## Ba3NiO4 [I4/mmm]
HSE06 results
computed band gap: 3.48 eV

## Ag1 F2 K1 [P6_3/mmc], (11-20) biaxial strain, ε = +1.5%
HSE06 results
computed band gap: 3.58 eV

## Ir5 Ru1 [Cmmm]
MS1 results
density of states within about 0.2 eV of the Fermi level: 0.831 states/eV per atom

## Ca1 O1 S1 Zn1 [P6_3mc], +1.5% strain applied along the [11-20] axis
MACE-MPA-0 (machine-learned potential) results
energy relative to the unstrained cell: 1.124 meV/atom
uniaxial stress, positive in tension: 1.337 GPa

## Al1 As1 P1 Sc1 [P-4m2]
PET-OMAD-S (machine-learned potential) results
remark: without LO-TO splitting
highest zone-center phonon frequency: 407 cm⁻¹

## Ga2AlPSb2 [P3m1], +2% biaxial strain in the (10-10) plane
PET-OMat-S (machine-learned potential) results
lowest optical phonon at the zone centre (negative if imaginary): 44.62 cm⁻¹

## Cl1 F1 I1 Sc1 [R3m]
rVV10 results
remark: without LO-TO splitting
highest zone-center phonon frequency: 336 cm⁻¹

## Ag2 Ga1 In1 S4 [I-4]
PET-OMAD-S (machine-learned potential) results
formation energy: -0.48 eV per atom

## Hf3NbN4 [P-6m2]
HSE12s results
volume: 11.2 Å³ per atom

## Mg2 Pd3 Sc1 [P4/mmm], -1.5% strain applied along the [110] axis
rev-vdW-DF2 results
volume: 16.7 Å³ per atom

## S3 Se3 Sn2 Zr1 [P3m1], +0.75% strain applied along the [11-20] axis
SCAN+rVV10 results
volume: 24.7 Å³ per atom

## RbPtH2 [Cmcm]
PBEsol results
lowest optical phonon at the zone centre (negative if imaginary): 10.92 cm⁻¹